DFT results

DFT-PBEsol run on Nb2C (P-3m1) finished: density of states N(E) averaged over approximately EF ± 0.2 eV = 0.478 states/eV per atom
DFT-PBEsol run on Zn5S2Se2Te (I-4m2) finished: formation energy = -0.65 eV/atom
DFT-r2SCAN run on GaZn2Nb (P4/mmm) finished: intrinsic resistivity at 300 K = 7.1 μΩ cm
DFT-PBEsol run on TaMoC2 (R3m) finished: calculated band gap = 0.00 eV
r2SCAN+rVV10 run on Fe3Si (Fm-3m), -1.2% uniaxial strain along [110] finished: net spin moment = 1.64 μ_B/atom [expt.: unstrained Fe3Si (D0_3 (AlFe3 type), Fm-3m): saturation moment per atom = 1.21 μB (6.5 K)]
DD-r2SCANH run on MgTl2SiS4 (I-42m), lattice fixed to that of K2MgSiS4 finished: calculated band gap = 1.90 eV
AFQMC run on AlNaRb2H6 (Fm-3m) finished: cohesive energy = 2.389 eV/atom
HSEsol+SOC run on NbTaHfC3 (P3m1), biaxially strained by +2.4% in the (11-20) plane, cell otherwise fixed finished: density of states N(E) averaged over approximately EF ± 0.2 eV = 0.231 states/eV per atom
EAM (force field) run on Ta4WMo (Amm2) finished: shear sound speed (polycrystalline) = 2.298 km/s, ΘD (elastic) = 297.2 K
MACE-MPA-0 (machine-learned potential) run on SrBa2S3 (Immm) finished: compression modulus = 44 GPa
DFT-HSE06 run on MgP4 (P21/c) finished: calculated band gap = 1.18 eV
HISS run on ZrS2 (Pbca) finished: calculated band gap = 2.26 eV [expt.: ZrS2 (P-3m1): band gap = 1.82 eV]
BEEF-vdW run on SrAgZnAl2 (Imm2) finished: V/N = 22.3 Å^3/atom
DFT-HSE06 run on InAl3N2Sb2 (R3m) finished: minimum optical phonon frequency ω_min at the Γ point (imaginary modes negative) = 35.70 cm-1
PBEsol+SOC run on InScGd2O (P4/mmm) (remark: not the ground state) finished: net spin moment = 2.82 μ_B/atom
B3LYP run on SiC (Imm2), under 2 GPa pressure finished: calculated smallest valence-to-conduction band gap at the same k-point = 3.181 eV [expt.: SiC (3C, F-43m) at ambient pressure: smallest direct gap = 6.0 eV (298 K)]